Q: What does ωB97X-D3(BJ) give for gaseous AlMe2(OCH2CF3)⁻ (doublet, anion of: dimethyl(2,2,2-trifluoroethoxo)aluminium)?
A: The Hirshfeld spin population on the 2,2,2-trifluoroethoxo ligand is 0.08.